First-principles data

Crystal	Space group	Method	Remark	Formation energy per atom [eV atom⁻¹]
Y2TiIr3	P4/mmm	DFT-PBEsol	-	-0.76
MoSn2	Fddd	SCAN+rVV10	doubtful: it includes the strain energy of another functional's geometry	0.01